Simulation summary

crystal & space group & case & method & remark & result \\
\hline
bare β-Si$_{3}$N$_{4}$(0001) slab & - & etch step F2(g) → 2 F (each on 1 Si) (F2 breaking its F-F bond), 1.50 nm² surface cell & RPBE//r2SCAN+rVV10 & not checked against measurements; the surface is metastable, as it has a lower form & energy change on forming the product from the separated reactants -7.89 eV \\
a-InGaZnO$_{4}$ at a low density of 4.75 g/cm³ & - & O atom (bonded to 2 In and 2 Zn; 2.68 Å from the defect) at an O vacancy (charge +2; the missing O was bonded to 3 In and 1 Ga; nearest metals In at 2.0 Å, In at 2.2 Å, Ga at 2.4 Å, In at 2.8 Å and Zn at 3.6 Å) & r2SCAN meta-GGA & not checked against measurements; a learned potential made the glass; includes a lasting rearrangement of the glass; without the cell's charged background, about 0.2 eV higher per unit of positive charge; with the core hole its sign may differ & initial-state contribution to the O 1s binding energy shift from the average over O atoms in the defect-free film 0.42 eV; O 1s binding energy shift in the initial-state approximation, relative to the same atom without the defect 0.18 eV \\
CCHCHCC adsorbed on Al/Cu-terminated η2-CuAl(001) (axes b < c < a) & - & - & RPBE//rev-vdW-DF2 & the same calculation in rev-vdW-DF2 missed its lab check & E$_{form}$ using CH$_{4}$ gas and H$_{2}$ gas as references 8.48 eV \\
diffusion of copper along a Σ7 (321)[$\bar{1}$11] symmetrical tilt grain boundary in face-centered cubic rhodium & - & - & DFT (PBEsol) & the same calculation in r2SCAN missed its lab check; may depend on the cell's width & diffusion barrier of the Cu interstitial or interstitialcy along [1$\bar{4}$5] 2.19 eV \\
HZO & Pc & W incorporated on the Hf sublattice complexed with La incorporated on the Zr sublattice, polar orthorhombic phase, Hf and Zr in alternate (001) planes, charge -3, spin 1, about C1 symmetry, nucleus: O with 1 Hf at 2.06 Å, 1 W at 2.11 Å, 1 Zr at 2.12 Å and 1 La at 2.65 Å, 2.11 Å from the atom with the most spin & r2SCAN on HSE06 geometries & in a test radical the isotropic part was over 25% off the all-electron value & Fermi contact hyperfine coupling a$_{iso}$ of ¹⁷O -2.56 MHz; anisotropic ¹⁷O hyperfine coupling constant b (A∥ = a + 2b) 2.46 MHz \\
W-site Hf in amorphous WSi$_{2}$ & - & mean across local environments, one per site & r2SCAN meta-GGA & not checked against measurements; a learned potential made the glass; other atoms move most in some hops; sites were chosen for an easy hop of the host's atom & vacancy exchange barrier with a neighboring W vacancy 0.81 eV \\
hydroxyl-terminated hexagonal La$_{2}$O$_{3}$(0001) with a surface OH density of 10.0 nm⁻² & - & C atom (in C2H5Al; bonded to 3 H and C) of the adsorbed product of the step O-H* + O-AlEt2* → (O)2AlEt* + C2H6 (earlier: AlEt3 monomer binds at O-H and loses Et as C2H6), adsorbed at a surface density of 0.83 × 10¹⁴ per cm² & HSE06 ΔSCF on r2SCAN+rVV10 geometries & its lab check passed, but had no case like this; one of several forms of this termination; the surface is metastable, as it has a lower form; the product may have lower forms; a little less sure, as it converged slowly & binding energy E$_{b}$ of the carbon 1s level with respect to the vacuum level of the surface without adsorbates (calibrated to one measured line) 288.65 eV \\
amorphous In-Ga-Zn oxide (In:Ga:Zn = 10:1:1) & - & O atom (bonded to 4 In; 3.61 Å from the defect) at an O vacancy with one H 3.1 Å away (charge -1; as H on metal; the missing O was bonded to 4 In; the metals nearest to the vacant site are In at 1.7 Å, In at 1.9 Å, In at 2.2 Å, In at 3.1 Å and In at 3.7 Å) & r2SCAN meta-GGA & such values missed their lab check; a learned potential made the glass; it may ionize in a larger cell; metals trap two of the electrons, and in HSE06 such forms are almost never as stable as charge +1 & ¹⁷O quadrupole coupling constant (C_Q) -0.83 MHz; EFG asymmetry parameter η 0.78 \\
C at the [1$\bar{1}$0]-tilt Σ3 (112) coherent twin boundary in body-centered cubic W & - & interstitial solute, 1.36×10¹⁴ atoms/cm² & PBEsol with spin–orbit coupling + Landauer transport & the same calculation in r2SCAN missed its lab check on pure metals' clean boundaries; may not be converged & RA_doped − RA_clean -0.020 fΩ m²; specific resistance 1.17 fΩ m²; R̄ 47.9 %; Landauer conductance per unit cross-sectional area 0.4077 ×10¹⁵ S/m² \\
SiH2Cl adsorbed on Ni/Si-terminated NiSi(111) precovered with 1.9 dmap per nm² & - & 1.54 nm² cell, dmap: 1-dimethylamino-2-propoxide & rev-vdW-DF2 & this method missed its lab check on clean surfaces; the layer has a lower arrangement that the search missed; the clean surface's cell may differ in width & ΔE$_{ads}$ relative to the clean surface (positive = weaker adsorption) 0.05 eV \\
a-InGaZnO (In:Ga:Zn = 2:1:1) & - & O atom (bonded to 2 In and 1 Zn; to 3 In and 1 Zn without the defect; 3.06 Å from the defect) at an O vacancy (charge +2; the missing O was bonded to 1 In and 2 Ga; nearest metals Ga at 1.7 Å, Ga at 2.2 Å, In at 2.3 Å, Zn at 3.1 Å and In at 3.3 Å) & HSE06 on r2SCAN geometries & such values missed their lab check; a learned potential made the glass; includes a lasting rearrangement of the glass & ¹⁷O quadrupole coupling constant (C_Q) 1.76 MHz \\
MgO & Fm-3m & Fe on Mg's site, charge +2, spin 2, about D4h symmetry, nucleus: Mg with 6 O at 2.06 to 2.14 Å, 3.01 Å from the atom with the most spin, mean of 4 alike & r2SCAN on HSE06 geometries & - & ²⁵Mg nuclear quadrupole coupling constant -2.39 MHz; net spin within the atom's Voronoi cell 0.003 electrons \\
gaseous Nb(O)HEt2 & - & name: diethylhydridooxoniobium & ωB97M-V without VV10//ωB97X-D3(BJ) & not checked against measurements & isotropic static electronic polarizability 14.4 Å³ \\
Cl-terminated Si$_{0.5}$Ge$_{0.5}$(100)-(2×1) surface with one Cl per dimer atom & - & etch step (*Ge)(*Si)GeCl2 + Cl(g) → (*Si)GeCl3 + *Ge• (Cl• breaking the Ge-Ge back bond; once the site has reacted with 1 Cl2), at a site where one Ge atom starts bonded to Cl at 2.18, Cl at 2.27, Si at 2.44, Ge at 2.53 Å, 1.22 nm² cell & HSE06-D3(BJ)//r2SCAN+rVV10 with a CCSD(T) cluster correction & not checked against measurements; includes the strain of a crowded layer; one random arrangement of the alloy; without the halogen atom's spin-orbit coupling & adsorption energy E$_{ads}$ prior to reaction, with negative values for exothermic adsorption -0.13 eV; energy of the product relative to the separated reactants -1.89 eV \\
silanol-terminated SiO$_{2}$(101) in the α-cristobalite structure, α$_{OH}$ = 4.9 OH/nm² (single silanols only) & - & reaction O-H* + Co(acac)3 → O-Co(acac)2* + Hacac (first ligand exchange), 1.63 nm² surface cell & rev-vdW-DF2//r2SCAN+rVV10 & not checked against measurements & E$_{ads}$ of the unreacted molecule (negative = bound) -1.22 eV; ΔE$_{rxn}$ from the separated reactants to the separated products 0.46 eV; reaction energy ΔE, separated reactants → adsorbed products (before desorption) -0.91 eV; E$_{des}$ (product) 1.37 eV \\
CO$_{2}$ on mono-F-terminated Si(100)-(2×1), both dimer atoms carrying one F each & - & coverage 0.85 per nm², reacted: 1 of its O on 1 Si, its C on 1 Si, inserted into a surface bond, and in the surface 1 Si-Si bond opened & RPBE-D3//r2SCAN+rVV10 & not checked against measurements; other products may be lower & energy of reactive adsorption from the gas phase, negative for exothermic adsorption -0.19 eV \\
amorphous GaZnO_x (Ga/Zn = 1/1) & - & O atom (bonded to 1 Ga and 2 Zn; 3.98 Å from the defect) at an O vacancy (charge +2; the missing O was bonded to 2 Ga and 1 Zn; nearest metals Ga at 3.0 Å, Zn at 3.0 Å, Ga at 3.0 Å, Ga at 3.0 Å and Ga at 3.7 Å) & r2SCAN meta-GGA & not checked against measurements; a learned potential made the glass; includes a lasting rearrangement of the glass; without the cell's charged background, about 0.2 eV higher per unit of positive charge; with the core hole its sign may differ & initial-state contribution to the O 1s binding energy shift from the average over O atoms in the defect-free film 0.03 eV; O 1s binding energy shift in the initial-state approximation, relative to the same atom without the defect 0.09 eV \\
a-InGaZnO (In:Ga:Zn = 1:4:1) & - & Ga atom (bonded to 4 O; 3.30 Å from the defect) at interstitial H (charge -1; as H on metal; nearest metals Ga at 1.7 Å, Ga at 1.8 Å, Ga at 2.6 Å, Zn at 2.7 Å and In at 3.1 Å) & LAK on r2SCAN geometries & such values missed their lab check; a learned potential made the glass; usually not the lowest form at this charge & gallium-71 quadrupolar coupling C_Q -24.0 MHz \\
AlSb & F-43m & Zr on Al's site, charge +1, no free-carrier scattering, 1e20 defects/cm³, 300 K, relaxation-time approximation & r2SCAN + T-matrix and Boltzmann transport & this method missed its lab check on dopants that give free carriers; the defect's scattering is probably a little low & phonon frequency at 50% thermal conductivity accumulation 1.3 THz; MFP at the 50% point of the phonon thermal conductivity accumulation function 180 nm \\
antipolar orthorhombic (Pbca) ZrO2 with Sn on 6.25% of the cation sites & - & clamped to the polar phase's (111) plane at -2% biaxial strain, in its own lowest orientation, one quasi-random Zr30Sn2O64 cell & r2SCAN meta-GGA & not checked against measurements & shortest axis of the pseudocubic unit cell 5.013 Å; pseudocubic lattice parameter b$_{pc}$, with a$_{pc}$ ≤ b$_{pc}$ ≤ c$_{pc}$ 5.064 Å; long-axis lattice parameter of the pseudocubic cell 5.236 Å \\
baddeleyite (zirconia) & - & missing O atom complexed with Hf incorporated on the Zr sublattice, charge 0, on the O site with 4 Zr at 2.15 to 2.27 Å, atom: Zr with 6 O at 2.05 to 2.26 Å, 2.2 Å from the defect & HSE06 ΔSCF on r2SCAN geometries & such values missed their lab check, which had only other elements & change in zirconium 3d binding energy from its perfect-crystal value -1.09 eV \\
the reaction Ni(CH3CH(CH3)NC(CH3)NC(CH3)CH3)* → Ni* + CH3CH(CH3)NC(CH3)NC(CH3)CH3* on Al-terminated Ni2Al3(10-11) & - & - & RPBE//rev-vdW-DF2 & the barrier may be far too high, as the top wasn't joined to the reactant; no saddle, as the path falls straight to the products & ΔE$_{max}$ of the proposed path vs. adsorbed reactant 0.57 eV \\
bare bixbyite Y2O3(111) & - & reaction Y* + TaF5(g) → [1 Ta in Y's place, with 2 F adsorbed]* + YF3(g) at a top Y atom (originally bonded to 5 O), 1.94 nm² cell & HSE06-D3(BJ)//r2SCAN+rVV10 & not checked against measurements & reaction energy of the conversion -2.91 eV \\
wurtzite AlN & P63mc & Hf on Al's site next to Hf on Al's site, in its lowest form at each charge & r2SCAN meta-GGA & not checked against measurements & Ω$_{rel}$ for q = +1 with E$_{F}$ at the valence-band maximum 17.2 Å³; relaxation volume for q = +1, E$_{F}$ at the CBM 24.0 Å³; dΔE_f/dε for (001) in-plane biaxial strain (positive in tension), q = +1, ε$_{F}$ = 0 at the VBM -286 meV/%; strain derivative of the defect formation energy for uniaxial stress along [100] (tensile strain positive), charge state +1, E$_{F}$ at the VBM, minimum over defect orientations -111 meV/%; formation energy change per unit tensile strain under [100] uniaxial stress, highest value over orientations, q = +1, E$_{F}$ at the valence band maximum -85 meV/% \\